Computed values

- rhombohedral Ge₃Si₃N₈ [R3̄m], +1.5% (0001) biaxial strain, out-of-plane dimension fixed: RPBE electron effective mass m* 0.25 m_0
- 1T-TaSe2 [P-3m1], +2% biaxial strain in the (0001) plane, other dimensions held: rev-vdW-DF2 N(E) within ~0.2 eV of E_F 0.576 states/eV per atom, mean magnitude of the group velocity on the Fermi surface 4.748 10⁵ m/s, strain energy 8.474 meV atom⁻¹, mean in-plane stress σ_∥ (positive = tensile) 3.008 GPa